{"formula": "Ta0.62Ni0.07Si0.23B0.08 glass", "xc": "DFT-r2SCAN", "remark": "a learned potential made the glass; this method failed its lab check", "thermal conductivity κ at 100 K [W/(m K)]": 1.57, "thermal conductivity κ at 150 K [W/(m K)]": 2.23, "thermal conductivity κ at 200 K [W/(m K)]": 2.88, "thermal conductivity κ at 250 K [W/(m K)]": 3.52, "thermal conductivity κ at 400 K [W/(m K)]": 5.48, "thermal conductivity κ at 500 K [W/(m K)]": 6.79}
{"formula": "Si0.16Sb0.2Se0.64 glass", "xc": "r²SCAN+rVV10", "remark": "a learned potential made the glass", "optical dielectric constant": 7.12, "relative permittivity εr (static)": 13.1}